Al3CuTi2 in R-3m, rhombohedral, +2.25% (11-20) biaxial strain | DFT-PBEsol | atomic volume 15.4 A^3/atom
Ga2Ag2LaSr in P-3m1, trigonal, +2.4% uniaxial strain parallel to [11-20] | PET-OMAD-S (machine-learned potential) | atomic volume 24.3 A^3/atom
Cd2KRbP2 in P-3m1, trigonal | DFT-PBEsol | atomic volume 28.2 A^3/atom
Ni2La2AsP in Amm2, orthorhombic | MACE-MPA-0 (machine-learned potential) | atomic volume 20.0 A^3/atom
B2NP in P-4m2 | vdW-DF3-opt2 | atomic volume 8.7 A^3/atom
Zn2Pt2Ba in I4/mmm, tetragonal, at a pressure of 3 GPa | DFT-HSE06 | atomic volume 20.5 A^3/atom
Al4Fe3MnY2C2 in Fmmm, orthorhombic | r2SCAN+rVV10 | atomic volume 13.6 A^3/atom
RbAlC2O6 in R-3 | DFT-r2SCAN | atomic volume 12.2 A^3/atom
CuAgLa2 in P4/mmm, tetragonal | DFT (LDA) | atomic volume 24.2 A^3/atom
AlBN2 in P-4m2, tetragonal, at a pressure of 5 GPa | DFT-r2SCAN | atomic volume 7.9 A^3/atom
CdZn3Se4 in Amm2 | DFT-PBEsol | atomic volume 25.0 A^3/atom
Lu2CuAl3 in P3m1 | MACE-MPA-0 (machine-learned potential) | atomic volume 19.3 A^3/atom
MoWTeSe3 in Pm, monoclinic | rev-vdW-DF2 | atomic volume 22.4 A^3/atom
Ga2ZnCu2Mg in P-3m1, trigonal | DFT-HSE06 | atomic volume 15.4 A^3/atom
CuRu2W in Fm-3m, cubic | r2SCAN+rVV10 | atomic volume 13.6 A^3/atom
Al5As2Sb3 in I-4m2 | DFT (LDA) | atomic volume 25.8 A^3/atom
K2Li2PtO4 in C2/m | DFT-PBEsol | atomic volume 11.9 A^3/atom
In2MgSr in Fm-3m, cubic | sX-LDA | atomic volume 26.7 A^3/atom
Cu3RhHf2 in P4mm, tetragonal, at a pressure of 8 GPa | DFT-PBEsol | atomic volume 14.3 A^3/atom
zinc metagermanate ilmenite | LAK | atomic volume 10.2 A^3/atom
Al3W3NbTa2Ti3 in Imm2, orthorhombic | DFT-HSE06 | atomic volume 16.3 A^3/atom
PtGeSi in P4/nmm, tetragonal | optB86b-vdW | atomic volume 17.5 A^3/atom
Be2SiGeP3Sb in P1, triclinic | DFT-HSE06 | atomic volume 18.7 A^3/atom
Sc3H2FBr3I3 in Cm, monoclinic | vdW-DF2 | atomic volume 24.3 A^3/atom